Calculated properties

Within hybrid DFT (HSE06), interstitial H near the interfaces of Hf0.5Zr0.5O2 over SiO2 on Si(001) (1.7 Å on the SiO2 side of interface 2, the first interface of SiO2 with Hf0.5Zr0.5O2, bonds to 1 O (q = +1), to 2 Hf (q = -1)) (remark: one site in one model; its depth differs with its charge; this method missed its lab check; includes rebonding) is found to have a ΔQ (+1/-1) of 12.1 amu^½ Å.
Within hybrid DFT (HSE06), Fe on Si's site in Si2N2O (Cmc21) (net spin 3 μB at charge +1 and 4 μB at charge 0) (remark: the spin is unsure) is found to have a ΔQ (+1/0) of 1.13 amu^½ Å and a largest atom displacement on changing charge state, +1/0 of 0.11 Å.
interstitial H near the interface of SiO2 on the polar faces of GaN (depth 1.8 Å in amorphous SiO2 from interface 1 (Ga-polar (0001) GaN/a-SiO2), q = +1: bonded to 1 O, q = -1: bonded to 1 Si) was studied in hybrid DFT (HSE06) (remark: one site in one model; a metastable level; includes a wider rearrangement of the stack; the H stays a proton, with its electrons on the stack's own atoms; this method missed its lab check; includes rebonding), where its ΔQ (0/-1) equals 2.9 amu^½ Å.
A vacancy of O in θ-Al2O3 (C2/m) (on the O site with 3 Al neighbours at a mean 1.79 Å, net spin 1 μB at charge +1 and 0 μB at charge 0, in a metastable form at charge +1) was studied in hybrid DFT (HSE06) (remark: one charge is never the lowest (negative U)), where its ΔQ (+1/0) equals 2.09 amu^½ Å and its largest atom displacement on changing charge state, +1/0 equals 0.22 Å.
Sb replacing Ga (Sb_Ga) in monoclinic gallium(III) oxide (Ga site surrounded by 6 O atoms averaging 2.00 Å away, m_tot(q = +2) = 0 μB, m_tot(q = +1) = 1 μB) was studied in hybrid DFT (HSE06) (remark: one charge is never the lowest (negative U)), where its ΔQ (+2/+1) equals 1.85 amu^½ Å and its largest atom displacement on changing charge state, +2/+1 equals 0.14 Å.
A P–O defect pair (P_Si–O_i) in alpha-quartz silica (P3_221, #154) (total magnetic moment 1 μB for q = 0 and 0 μB for q = -1, metastable configuration at q = -1) was studied in hybrid DFT (HSE06), where its ΔQ (0/-1) equals 3.11 amu^½ Å and its largest atom displacement on changing charge state, 0/-1 equals 0.43 Å.
N replacing O (N_O) in A-type lanthana (total magnetic moment 1 μB for q = +2 and 0 μB for q = +1) was studied in HISS (remark: one charge is never the lowest (negative U)), where its ΔQ (+2/+1) equals 3.65 amu^½ Å and its largest atom displacement on changing charge state, +2/+1 equals 0.30 Å.
A B–vacancy defect pair (B_Al–V_N) in aluminum nitride (AlN) (total magnetic moment 0 μB for q = +1 and 1 μB for q = 0) was studied in hybrid DFT (HSE06), where its ΔQ (+1/0) equals 1.06 amu^½ Å and its largest atom displacement on changing charge state, +1/0 equals 0.21 Å.